Simulation summary

| compound | space group | case | theory | remark | formation energy [eV] |
|---|---|---|---|---|---|
| TiTaRu₂ | Cmmm, #65 | v_Ru[0] center (8-fold site), vs. pure elements, 24 atoms/cell | DFT (r2SCAN) | - | 1.8 |
| W₅Mo₂ | R3̄m, #166 | v_W[0] center (next to 4 Mo and 4 W), tungsten-rich, 28 atoms/cell | DFT (r2SCAN) | - | 3.5 |
| Mg₂La₃Pt₂AuIn | Amm2, #38 | Laᵢ[0] center, vs. pure elements, 36 atoms/cell | SevenNet-l3i5 (machine-learned potential) | - | 2.6 |
| Ag6ZnGa | P4/mmm | neutral Zn interstitial, 32-atom cell, from the pure elements | hybrid DFT (HSE06) | doubtful: it includes the strain energy of another functional's geometry | 2.0 |
| Sr₂Ca₂Au | C2/m, #12 | v_Au[0] center, vs. pure elements, 30 atoms/cell | r²SCAN+SOC | doubtful: it includes the strain energy of another functional's geometry | 2.0 |
| Au₅Ag₄Zn₄ | P1̄, #2 | Ag_Au[0] center (next to 3 Ag, 4 Au and 5 Zn), vs. pure elements, 26 atoms/cell | r²SCAN+SOC | doubtful: it includes the strain energy of another functional's geometry | 0.3 |
| Ti₆CuGa₂ | P6̄2m, #189 | v_Ti[0] center (12-fold site), vs. pure elements, 27 atoms/cell | DFT (r2SCAN) | - | 2.5 |
| Mo₃S₅Se | P3m1, #156 | S_Se[0] center, vs. pure elements, 36 atoms/cell | PET-OMat-S (machine-learned potential) | doubtful: it includes the strain energy of another functional's geometry | -0.4 |
| Y2Sc4AlN7 | R-3m | neutral Y-on-Sc antisite (site 1 of 2), 42-atom cell, from the pure elements | DFT (r2SCAN) | - | 0.9 |
| LaAuAs | P3m1 | neutral As-on-Au antisite, 27-atom cell, from the pure elements | r²SCAN+SOC | doubtful: it includes the strain energy of another functional's geometry | 0.3 |
| Ca₄SnP | P4/mmm, #123 | v_P[0] center, vs. pure elements, 24 atoms/cell | r²SCAN+SOC | doubtful: it includes the strain energy of another functional's geometry | 4.4 |
| Cd₅S₃Te₂ | Cm, #8 | S_Cd[0] center (site 4 of 5), vs. pure elements, 30 atoms/cell | DFT (PBEsol) | - | 2.3 |